Computed values

As substituting for one Ti atom 4.2 Å beneath the Si-terminated (021) surface of C49-TiSi2, a shortest, c intermediate, b longest axis; rev-vdW-DF2 (remark: this method missed its lab check on pure metals; the real surface would probably be partly covered by its own adatoms; reference state: metastable, as a structure with a displaced host atom lies lower); solute segregation energy (zero at the corresponding site 4.5 Å deep, negative where this site is more stable): 0.22 eV